Simulation summary

cubic indium(III) oxide, indium-site ruthenium (Ru_In), charge +1, spin 1, on the In site with 6 O at a mean 2.18 Å, about Ci symmetry, nucleus: In with 6 O at 2.12 to 2.22 Å, 3.83 Å from the atom with the most spin, mean of 2 alike by DFT-HSE06 (remark: the isotropic part lacks core polarization) -> smallest-magnitude principal value of the ¹¹⁵In hyperfine tensor 3.37 MHz, intermediate-magnitude principal value of the ¹¹⁵In hyperfine tensor 3.52 MHz, largest-magnitude principal value of the ¹¹⁵In hyperfine tensor 4.67 MHz